Compound & Case & Functional & Remark & Average energy of the next-to-lowest majority-spin Ta d band within the conduction band, from the valence band edge [eV] & Bottom of the second-lowest majority-spin Ta d level in the conduction band above the valence band edge [eV] & E$_{top}$(second-lowest Ta d level, majority spin, in CB) − E$_{VBM}$ [eV] & Occupation of the second-lowest majority-spin Ta d level in the CB [%] & Share on Ta of the second-lowest majority-spin Ta d level in the conduction band [%] \\
\hline
Zn2SnO4 (P4122) with Ta on 6.25% of the Zn sites (1.5×10²¹ cm⁻³) & periodic array of neutral dopants, site beside 6 O, at the undoped r2SCAN lattice, site symmetry 1, no spin-orbit coupling & LAK on r2SCAN geometries & not checked against measurements; its carriers are neither clearly free nor bound & 5.21 & 4.95 & 5.78 & 0.0 & 50 \\